First-principles data

crystal	space group	method	piezoelectric stress coefficient e33 maximized over crystal orientation [C/m²]	maximum longitudinal piezoelectric strain coefficient [pC/N]	maximum shear piezoelectric coefficient d [pC/N]	absolute value of the hydrostatic piezoelectric charge coefficient [pC/N]	maximum g33 over all directions [mV m/N]	maximum k_t² [%]
tetragonal Al8CoZn3O16	P-4m2	r2SCAN+U and HSE06	0.01	0.0	0.1	0.0	0.7	0.0
monoclinic Ti3Ni3Te2O16	Cm	r2SCAN+U and HSE06	0.75	5.8	9.9	3.1	46.5	2.3
rhombohedral InYSe2	R3m	r2SCAN+rVV10 and r2SCAN	0.69	12.6	19.8	15.5	47.3	2.4
rhombohedral MoV3O6	R3	PBEsol+U	0.48	1.4	19.4	1.9	8.8	0.5
tetragonal MoGaO4	I4_1md	r2SCAN+U and HSE06	2.25	7.4	6.8	4.7	41.4	7.9
ZrTe5	Cm	r2SCAN+rVV10 and r2SCAN	2.41	52.0	120	18.7	86.2	6.8
KPrSiSe4	P21	r2SCAN+rVV10 and r2SCAN	0.54	10.8	12.8	6.1	98.9	5.0
tetragonal AlGaZnSe4	I-4	r²SCAN	0.09	1.2	2.3	0.0	14.9	0.1